Compound & Space group & System & Functional & QTAIM charge of N in the site adjacent to the fault plane [e] & Minimum N–Al separation for the site nearest the fault plane [angstrom] & off-center displacement of N at the site closest to the fault plane [angstrom] & Nitrogen Bader net charge away from the fault (bulk-like site) [e] & Shortest N–Al bond length far from the fault [angstrom] & off-center displacement of N far from the fault [angstrom] \\
\hline
aluminium antimonide & F-43m & N_Sb at the (111) intrinsic stacking fault, defect charge of 0 & r2SCAN (VASP) & -2.4 & 2.041 & 0.01 & -2.4 & 2.037 & 0.00 \\